{"formula": "a shorted capacitor of wurtzite Al0.67Sc0.33N (0001) between Al(111) electrodes", "case": "8 cation planes thick, ordered alloy with zigzag chains of the rarer cation, fcc Al strained to fit the film, abrupt single-domain model, with 1 N removed and 1 O added for each outermost cation at its top interface, at the top electrode", "xc": "PBEsol on r2SCAN+rVV10 geometries", "remark": "the same calculation in r2SCAN+rVV10 missed its lab check; an electrode reconstructed; carriers spilled into the film in r2SCAN+rVV10, so barriers and fields reflect a pinned band edge, not the interface; includes any change in the interface's bonding", "change in the electron barrier on polarization switching (pointing away from the electrode minus toward it) [eV]": 0.88}
{"formula": "COOH(ads) → CO(ads) + OH(ads) on Mo(110)", "xc": "optB88-vdW//rev-vdW-DF2", "remark": "not checked against measurements", "reaction energy (each species adsorbed separately) [eV]": -1.26}
{"formula": "reaction of H2O with SiCl(OSiH3)3 in water to give SiH3(OH) and SiCl(OH)(OSiH3)2", "case": "undissociated solutes at 1 mol L⁻¹ in pure water, no explicit solvent molecules", "xc": "ωB97M-V/SMD//B3LYP-D4", "remark": "checked against only a few measurements", "Gibbs energy of reaction at 25 °C [kJ/mol]": 7.6, "electronic energy of reaction [kJ/mol]": 18.1}
{"formula": "non-crystalline In–Ga–Zn oxide with [In]:[Ga]:[Zn] = 1:1:2", "case": "O atom (bonded to 2 In and 2 Zn at 2.05 to 2.35 Å), pristine, quenched model 6", "xc": "r2SCAN with semicore states", "remark": "such values missed their lab check; a learned potential made the glass", "quadrupole coupling C_Q of ¹⁷O [MHz]": -3.99}
{"formula": "surface-hydroxylated m-HfO2(-111) (2.3 OH_t and 2.3 OH_br per nm²)", "case": "C atom (in C5H7O2; bonded to H and 2 C) of reacted acetylacetone (enol) (split into C5H7O2 (on Hf) and H (on O)), coverage = 0.76/nm2", "xc": "r2SCAN+rVV10", "remark": "other products may be lower", "bond length C-H [Å]": 1.08, "shortest bond length C-C [Å]": 1.40, "longest bond length C-C [Å]": 1.41, "height above the adsorbate-free surface's top heavy atom [Å]": 2.0}
{"formula": "a shorted capacitor of tetragonal (P4mm) BaTiO3 (001) between Rh-ended RhAl(001) electrodes", "case": "17 cation planes thick, ending in BaO, CsCl-type RhAl strained to fit the film, abrupt single-domain model", "xc": "PBEsol on r2SCAN+rVV10 geometries", "remark": "the same calculation in r2SCAN+rVV10 missed its lab check; the electrode is strained by up to 5.7%; includes any change in the interface's bonding", "change in the electron barrier on polarization switching (pointing away from the electrode minus toward it) [eV]": -0.09}
{"formula": "wurtzite AlN with Ca on 12.5% of the cation sites and Ti on 12.5% of the cation sites", "case": "stress-free, one quasi-random Al36Ca6Ti6N48 cell, single domain", "xc": "DFT-PBEsol", "remark": "the same calculation in r2SCAN+rVV10 missed its lab check", "piezoelectric constant d33 [pm/V]": 11.5, "piezoelectric constant d31 [pm/V]": -4.4, "piezoelectric constant d15 [pm/V]": -3.5, "piezoelectric constant d33,f of a clamped film (along c) [pm/V]": 7.35}
{"formula": "single Si adatom on the Pd/Si-terminated surface of the Fe2P-type Pd2Si(10-10) slab", "case": "unreconstructed, termination with the lowest surface energy", "xc": "RPBE + transition-state theory with r2SCAN vibrations", "remark": "the same calculation in r2SCAN missed its lab check on pure metals' adatoms; the vibrations may not be converged with the k-points; the crystal distorts easily, so it may depend on the cell; may be far off, as the crystal is nearly unstable", "log10 of the defect's own diffusion coefficient in cm²/s at 300 °C (across [001])": -8.2, "log10 of the surface mass-transport diffusivity δD in cm³/s at 100 °C (across [001], stoichiometric crystal)": -30.9, "log10 of the surface mass-transport diffusivity δD in cm³/s at 300 °C (across [001], stoichiometric crystal)": -23.6, "log10 of the surface mass-transport diffusivity δD in cm³/s at 400 °C (across [001], stoichiometric crystal)": -21.6}
{"formula": "SiClI2/MoSi2(110) (tetragonal phase, Mo/Si-terminated)", "xc": "optB88-vdW//rev-vdW-DF2", "remark": "the same calculation in rev-vdW-DF2 missed its lab check", "formation energy (against HCl(g), SiH4(g), HI(g) and H2(g)) [eV]": -4.93}
{"formula": "a-Al2O3 with an OH site density of 7.2 sites/nm²", "case": "reaction O-H* + MoCl5 → O-MoCl4* + HCl at a full inhibitor layer of pivalic acid (bound by tBuCOOH + OH* → C5H9O2* + H2O; 3.6 per nm²), simulation cell cross-section 1.11 nm²", "xc": "HSE06-D3(BJ)//r2SCAN+rVV10", "remark": "not checked against measurements; from a constrained structure, not a true saddle; one patch of a glass that a learned potential made; the slab has a lower form", "transition-state energy (relative to the separated reactants) [eV]": 3.90, "activation barrier (from the adsorbed state) [eV]": 4.42, "shift of the transition-state energy by the inhibitor (inhibited less uninhibited surface, each at its best site) [eV]": 5.34}
{"formula": "L12 LuPt3", "xc": "RPBE + Boltzmann transport with electron-phonon scattering", "remark": "the same calculation in r2SCAN missed its lab check", "phonon-limited resistivity at 295 K [μΩ cm]": 17.3, "electron mean free path at 295 K, as ρλ over the phonon-limited resistivity [nm]": 6.15}
{"formula": "Si dangling bond (backed by three C) with added OH near the interface of SiO2 on the polar faces of 4H-SiC", "case": "depth 0.8 Å in the 4H-SiC, SiO2 on Si-face (0001), interface 1", "xc": "DFT-r2SCAN", "remark": "one site in one model; shallow levels aren't counted; a lower structure may be missing", "stable charge across the gap of 4H-SiC [e]": 0.00}
{"formula": "the reaction OH* → H* + O* on Co/Si-terminated CoSi(100) precovered with 15.4 Si per nm²", "case": "1.17 nm² cell", "xc": "r2SCAN+rVV10//rev-vdW-DF2", "remark": "the same calculation in rev-vdW-DF2 missed its lab check on clean surfaces' barriers; the barrier may be too high, as the path starts above the reactants' lowest state; the surface itself rearranges; the slab's lower magnetic state isn't used", "energy of the transition state less that on the clean surface, both relative to the gas [eV]": -0.50}
{"formula": "cubic SiC (carborundum)", "sg": "F-43m, cubic", "case": "coherent (111) twin boundary, rotational twin, 2% biaxial compressive strain in-plane", "xc": "PBEsol on r2SCAN geometries", "step in an electron's potential energy across the fault (going towards the cation face) [eV]": 0.103}
{"formula": "non-crystalline In–Ga–Zn oxide with [In]:[Ga]:[Zn] = 1:3:6", "case": "O atom (neighbours Ga at 1.88 Å (which has 4 O), Ga at 1.91 Å (4 O), Zn at 1.97 Å (3 O); 5.93 Å from the defect) at an O vacancy holding one H (charge 0; as H on metal; the missing O was bonded to 2 Ga and 2 Zn; nearest metals Zn at 1.8 Å, Zn at 2.2 Å, Ga at 2.7 Å, Ga at 3.1 Å and Ga at 3.4 Å)", "xc": "HSE06 on r2SCAN geometries", "remark": "not checked against measurements; a learned potential made the glass; this form is never the stable one in HSE06", "isotropic ¹⁷O hyperfine coupling [MHz]": -94.0, "principal ¹⁷O hyperfine value (smallest in size) [MHz]": -84.0, "principal ¹⁷O hyperfine value (middle in size) [MHz]": -84.0, "principal ¹⁷O hyperfine value (largest in size) [MHz]": -115}
{"formula": "non-crystalline In–Ga–Zn oxide with [In]:[Ga]:[Zn] = 2:1:3", "case": "O atom (bonded to 1 In and 3 Zn at 1.96 to 2.14 Å), pristine, quenched model 1", "xc": "LAK on r2SCAN geometries", "remark": "such values missed their lab check; a learned potential made the glass", "quadrupole coupling C_Q of ¹⁷O [MHz]": -1.96}
{"formula": "aqueous cleavage of the Si-Si bond of SiH-Si at a corner of a ten-atom cage cut from silicon and capped with H, as on a (111) face (a cluster model of silicon) by F⁻", "case": "associative pathway, 3 additional explicit waters, etchant concentration 1 mol/L", "xc": "LC-ωPBE-D3(BJ)/SMD//B3LYP-D4", "remark": "this method missed its lab check", "Gibbs energy of the reactant complex relative to the separated reactants (25 °C) [kJ/mol]": 31.9, "Gibbs energy of the first transition state relative to the separated reactants (Si-F forms, 25 °C) [kJ/mol]": 80.1, "Gibbs energy of the first intermediate relative to the separated reactants (adduct, 25 °C) [kJ/mol]": 68.6, "Gibbs energy of the second intermediate relative to the separated reactants (with the bond broken and a new group on the center, 25 °C) [kJ/mol]": 113.8, "Gibbs energy of the third intermediate relative to the separated reactants (with the bond broken and a new group on the center, 25 °C) [kJ/mol]": 129.2, "Gibbs energy of the fourth transition state relative to the separated reactants (H transfer, 25 °C) [kJ/mol]": 127.5}
{"formula": "non-crystalline In–Ga–Zn oxide with [In]:[Ga]:[Zn] = 2:2:1", "case": "In atom (bonded to 6 O at 2.12 to 2.27 Å), pristine, quenched model 1", "xc": "r2SCAN with semicore states", "remark": "such values missed their lab check, which had only other elements; a learned potential made the glass", "quadrupole coupling C_Q of ¹¹⁵In [MHz]": 182}
{"formula": "Hf", "sg": "P63/mmc", "case": "H trapped at a vacancy", "xc": "PBEsol on rescaled r2SCAN geometries", "remark": "not checked against measurements", "log10 of the vacancies per host atom needed to trap half of the H (100 °C)": -6.0, "log10 of the vacancies per host atom needed to trap half of the H (400 °C)": -3.4, "log10 of the vacancies per host atom needed to trap half of the H (800 °C)": -2.3}
{"formula": "pristine Pt(111)", "case": "one impact of a neutral 4 eV Xe atom, incidence angle 45° from the surface normal, impact parameters 1.34 and 1.03 Å to two top-layer Pt atoms, slab at 0 K, at peak force on the projectile", "xc": "r2SCAN molecular dynamics", "remark": "one trajectory, not a mean", "force on the projectile [eV/Å]": 5.1, "distance from the projectile to the nearest Pt atom [Å]": 2.39, "depth of the projectile (below the host's highest atom, negative above it) [Å]": -1.91, "kinetic energy of the projectile [eV]": 1.75}
{"formula": "pristine p(2×2)-reconstructed Si(100) with buckled dimers", "case": "C atom (bonded to 3 H and C) of intact adsorbed EtOH, coverage = 0.85/nm2", "xc": "PBEsol ΔSCF on r2SCAN+rVV10 geometries", "remark": "not checked against measurements", "core-level C 1s binding-energy shift (relative to C bonded to 3 H and C in gaseous EtOH) [eV]": 0.19}
{"formula": "gaseous TaCl4(NEt2)", "xc": "PBE0-D3(BJ)", "dipole moment [D]": 4.98, "HOMO energy [eV]": -7.91, "theoretical HOMO-LUMO gap [eV]": 5.02, "zero-point energy [kJ/mol]": 380.0, "standard entropy at 298 K [J/(mol K)]": 521, "harmonic wavenumber of the strongest infrared band [cm-1]": 354}
{"formula": "6-atom Ta nucleus on a substrate-free MoS2 monolayer with one S vacancy for every 16 top S sites", "case": "most stable three-dimensional or standing geometry", "xc": "r2SCAN+rVV10", "shortest Ta-Ta distance within the cluster [Å]": 2.44, "shortest distance to a surface S atom [Å]": 2.37, "net Bader charge on the cluster [e]": 2.59, "net Hirshfeld spin moment on the cluster [μB]": 1.5, "adhesion energy against the free cluster frozen in this shape (positive if bound) [eV]": 9.69}
{"formula": "an isolated pair of neutral Ga and Re atoms", "case": "lowest electronic state found, relative to the separate atoms", "xc": "scalar-relativistic CCSD(T)", "remark": "not checked against measurements; lacks spin-orbit coupling, which matters here", "interaction energy (1.8 Å apart) [eV]": 3.872, "interaction energy (2 Å apart) [eV]": 0.697, "interaction energy (2.2 Å apart) [eV]": -0.316}
{"formula": "the gas-phase dissociative electron attachment e⁻ + InMe2(AsH3) → InMe(AsH3)⁻ + CH3", "xc": "PBE0-D3(BJ)//ωB97X-D3(BJ)", "remark": "not checked against measurements", "thermochemical threshold energy at 0 K [eV]": 0.95}
{"formula": "gaseous Mo(C6H6)(CO)2", "case": "name: (benzene)dicarbonylmolybdenum", "xc": "binary-encounter-Bethe (BEB) theory on Hartree-Fock orbitals with an ωB97M-V threshold", "remark": "not checked against measurements; Hartree-Fock's electronic state may differ from DFT's", "electron-impact ionization rate coefficient (Maxwellian electrons, kT = 2 eV) [m³/s]": 1.8e-15, "electron-impact ionization rate coefficient (Maxwellian electrons, kT = 3 eV) [m³/s]": 9.1e-15, "electron-impact ionization rate coefficient (Maxwellian electrons, kT = 5 eV) [m³/s]": 4.2e-14, "electron-impact ionization rate coefficient (Maxwellian electrons, kT = 10 eV) [m³/s]": 1.8e-13}
{"formula": "BO/Ru(0001)", "xc": "rev-vdW-DF2", "net Bader charge on the adsorbate [e]": -0.38, "work function change on adsorption (one adsorbate per 1.02 nm²) [eV]": 0.27, "highest harmonic wavenumber of the adsorbate [cm-1]": 1515}
{"formula": "CCCCC/RhAl(110) with mixed Al/Rh termination", "xc": "rev-vdW-DF2", "net Bader charge on the adsorbate [e]": -1.71, "work function change on adsorption (one adsorbate per 1.01 nm²) [eV]": 0.14, "highest harmonic wavenumber of the adsorbate [cm-1]": 1791}
{"formula": "Sn(NMe2)4 adsorbed on bare monoclinic ZrO2(-111)", "case": "coverage 0.75 per nm², intact", "xc": "r2SCAN+rVV10", "remark": "not checked against measurements", "adsorption energy (negative if bound) [eV]": -3.30}
{"formula": "elementary step Mo(NH2)Cl5* → Mo(NH)Cl5* + H* on β-Mo2N(001) (Mo/N termination)", "xc": "rev-vdW-DF2", "N-H distance in the transition state (breaking bond) [Å]": 1.44, "magnitude of the transition state's imaginary frequency (rigid slab) [cm-1]": 1253, "net Bader charge on the adsorbate in the transition state [e]": -1.76, "zero-point correction to the forward barrier [eV]": -0.30}
{"formula": "the reaction AlBr2* → AlBr* + Br* on W(110)", "xc": "r2SCAN+rVV10//rev-vdW-DF2", "remark": "the same calculation in rev-vdW-DF2 missed its lab check; a bond is so stretched that an adsorbate may be little more than its pieces; the barrier may be far too high, as the path may not begin at the reactant's lowest pose; the path may not begin at the reactant's pose; the saddle is mainly another motion than the bond's breaking", "activation barrier from the adsorbed reactant [eV]": 0.50}
{"formula": "the gas-phase ion-pair formation e⁻ + MnBr(CO) → Mn(CO)⁺ + Br⁻ + e⁻", "xc": "CCSD(T)//ωB97X-D3(BJ)", "remark": "not checked against measurements; spin-contaminated", "thermochemical threshold energy at 0 K [eV]": 6.92}